Simulation summary

| compound | system | functional | remark | minimum log10 ratio of the uptake rate on Ru(0001) to that on Ta2O5 at 150 °C | orders of magnitude by which uptake on Ru(0001) is faster than on Ta2O5 at 150 °C, upper limit |
|---|---|---|---|---|---|
| bare ruthenium(0001) versus amorphous Ta2O5, OH coverage 4.7 nm⁻² | initial uptake of bis(ethylcyclopentadienyl)ruthenium after the inhibitor aniline (100 Pa; a full layer wherever it stays), precursor pressure at the surface 10 Pa | transition-state theory on r2SCAN+rVV10 (no better than guessing on published processes) | this method missed its lab check on sticking probabilities; first steps on ideal surfaces, not a film's selectivity; one patch of a glass that a learned potential made; the limits are for a further step that takes 1 s or no time; the slab has a lower form; this approach missed its lab check on selectivity; uptake on Ru(0001) may be too high; uptake on Ta2O5 is rough | 0.0 | 10.2 |